Simulation summary

crystal & system & functional & remark & result \\
\hline
TiPdGe/β-Ga2O3(100) & - & r2SCAN with HSE06 band edges & this method failed its lab check & Schottky barrier to the conduction band 0.04 eV; Schottky barrier to the valence band 4.14 eV \\
trigonal BiPO4(0001)/tetragonal XeF2(110) & - & r2SCAN+rVV10 & - & work of interfacial separation 0.34 J/m2; minimum atom–atom distance between film and substrate 2.52 Å; interface dipole barrier 1.66 eV \\
largely disordered IrZr on amorphous ZrO2 & - & r2SCAN & a learned potential made the glass & metal work function after separation from the dielectric 3.459 eV; ideal work of separation with unrelaxed surfaces 4.985 J/m2 \\
Pnma BiF3(010) on I4/mmm Ca4As2O(001) & - & r2SCAN+rVV10 & - & work of interfacial separation 1.00 J/m2; minimum atom–atom distance between film and substrate 2.22 Å; interface dipole barrier 0.88 eV \\
amorphous Mg0.8P0.2O1.3 on InAs & - & dielectric-dependent PBE0 & a learned potential made the glass; this method failed its lab check & calculated dielectric film band gap (E_g) 6.872 eV \\
orthorhombic ScAlN2(110) [wurtzite (10-10)] on a tetragonal AlGaAs2(100) [zincblende (110)] substrate & - & r2SCAN+rVV10 with HSE06 band edges & - & valence band discontinuity ΔE_v (positive if higher in ScAlN2) -1.45 eV; conduction band discontinuity ΔE_c (positive if higher in ScAlN2) 1.01 eV \\
β-AlIn0.25Ga0.75O3/β-AlGaO3 on β-AlIn0.25Ga0.75O3(010) & - & a dielectric-dependent hybrid + spin-orbit coupling & this method failed a lab check: barrier for holes & valence band discontinuity ΔE_v (positive if higher in β-AlIn0.25Ga0.75O3) -0.066 eV \\
SnS monolayer/VSe2 interface & - & r2SCAN+rVV10 & - & work of separation without relaxation 0.384 J/m2; out-of-plane spacing between the 2D layer and the electrode 3.087 Å; contact work function 5.206 eV; vacuum level shift on adding the 2D layer -0.364 eV \\
tetragonal AlInP2(112) [zincblende (110)]/tetragonal InGaAs2(112) [zincblende (110)] & - & r2SCAN+rVV10 & - & work of separation (WoS) 1.71 J/m2; d_min across the interface 2.39 Å; interface dipole potential step 0.07 eV \\
P63/mmc La(0001) on Fm-3m NiSi2(111) & - & r2SCAN+rVV10 & - & work of interfacial separation 3.40 J/m2; minimum atom–atom distance between film and substrate 2.98 Å; contact potential difference Φ(La) − Φ(NiSi2) -1.28 eV \\
Sb(0001) on BaO(001) (rock salt structure) & - & r2SCAN+rVV10 & - & vertical distance across the interface 2.44 Å \\
cubic GaN(100) on a cubic BP(100) substrate, lattice match 2 & - & r2SCAN+rVV10 & this method missed its lab check & conduction band discontinuity ΔE_c (positive if higher in GaN) -1.09 eV \\
I4/mmm Pa(110) on P-6m2 InSe(0001) & - & r2SCAN+rVV10 & - & minimum atom–atom distance between film and substrate 2.82 Å; interface dipole barrier -1.71 eV \\
tetragonal Cu2CdSnS4(001) covered by fcc Au(100) & - & r2SCAN+rVV10 with HSE06 band edges & this method failed a lab check: a barrier's change between two metals on one substrate & Schottky barrier to the conduction band 0.22 eV; Schottky barrier to the valence band 0.85 eV \\
RuAl(110)–ScN(001) interface & - & r2SCAN+rVV10 with HSE06 band edges & - & Schottky barrier to the conduction band -0.10 eV \\
a-Zr0.6Nb0.4O2.2/4H-SiC insulator-semiconductor interface & - & r2SCAN with hybrid band edges & a learned potential made the glass; this method failed a lab check: barrier for electrons & ΔE_c (Zr0.6Nb0.4O2.2 minus 4H-SiC) -0.065 eV \\
CsCl-type TmTl(100)/fcc Ni(100) & - & r2SCAN+rVV10 & - & work of interfacial separation 4.07 J/m2; minimum atom–atom distance between film and substrate 2.35 Å; contact potential difference Φ(TmTl) − Φ(Ni) -1.59 eV \\
CoGa/AlN(000-1) & - & r2SCAN with HSE06 band edges & this method failed its lab check & Schottky barrier to the conduction band 2.23 eV; Schottky barrier to the valence band 3.38 eV \\
Sn(100)–B-ended ScB2(11−21) interface & - & r2SCAN+rVV10 & - & work of separation (WoS) 1.91 J/m2; metal–substrate work of adhesion W_a (not exceeding 2σ_metal) 1.19 J/m2; contact angle (CA) 0 °; vertical distance across the interface 2.10 Å \\
P63/mcm Y5Si3(0001) on R-3m KNdS2(0001) & - & r2SCAN+rVV10 & this method failed a lab check: work of separation & work of interfacial separation 1.15 J/m2 \\
trigonal TiTe2(0001)/face-centered cubic Ag(111) & - & r2SCAN+rVV10 & - & work of interfacial separation 0.99 J/m2; minimum atom–atom distance between film and substrate 2.78 Å; contact potential difference Φ(TiTe2) − Φ(Ag) 0.55 eV \\
rhombohedral Al2O3(01-12)/cubic NbN(100) & - & r2SCAN+rVV10 & an idealized interface; this method failed its lab check & reciprocal of the frozen-ion interface capacitance per unit area -0.1 m²/F; clamped-ion equivalent oxide thickness change ΔEOT 0.0 Å \\
P3121 Te(10-10) on F-43m SiC(110) & - & r2SCAN+rVV10 with HSE06 band edges & - & valence band discontinuity ΔE_v (positive if higher in Te) 1.75 eV; conduction band discontinuity ΔE_c (positive if higher in Te) -0.06 eV \\
orthorhombic CaZrO3(010)/WSe2 monolayer & - & r2SCAN+rVV10 & this method missed its lab check & film material's bulk static relative permittivity normal to the interface 49.4; bulk ε_∞,zz of the film material (z along the film normal) 4.23 \\
I41/amd HfSiO4(101) on monolayer MoS2 & - & r2SCAN+rVV10 & this method missed its lab check & out-of-plane electronic dielectric constant of the film 3.77 \\
cubic GaP(110) on a tetragonal ZnGeP2(110) substrate & - & r2SCAN+rVV10 with dielectric-dependent hybrid r2SCAN band edges & not checked against measurements & valence band discontinuity ΔE_v (positive if higher in GaP) -0.15 eV; conduction band discontinuity ΔE_c (positive if higher in GaP) 0.28 eV \\
O-on-As or O-on-P substitutional defect at the interface of In0.5Ga0.5As on (001) InP & 0.72×10¹⁴ atoms/cm² & r2SCAN & - & interface segregation energy with respect to a bulk-like site in InP -0.04 eV; interface segregation energy with respect to a bulk-like site in In0.5Ga0.5As -0.23 eV \\
P63/mmc C(0001) on Pnma TiSi(001) & - & r2SCAN+rVV10 & - & work of interfacial separation 0.38 J/m2; minimum atom–atom distance between film and substrate 2.98 Å; contact potential difference Φ(C) − Φ(TiSi) 0.33 eV \\
Ni3Ge on ZnO(10-10) & - & r2SCAN with HSE06 band edges & this method failed its lab check & Schottky barrier to the conduction band 0.00 eV; Schottky barrier to the valence band 2.50 eV \\
TiSi2(010) [Cmcm]/monoclinic InNbO4(010) & - & r2SCAN+rVV10 & - & minimum atom–atom distance between film and substrate 1.98 Å; interface dipole barrier 0.20 eV \\
hexagonal Nd2O3(0001) covered by trigonal Ti2O(0001) & - & r2SCAN+rVV10 with HSE06 band edges & this method failed a lab check: a barrier's change between two metals on one substrate; 4f levels left out & Schottky barrier to the conduction band 1.02 eV; Schottky barrier to the valence band 4.25 eV \\
ZrNi2Ga on AlGaN2(0001) & - & r2SCAN with HSE06 band edges & this method failed its lab check & Schottky barrier to the conduction band 1.11 eV; Schottky barrier to the valence band 3.07 eV \\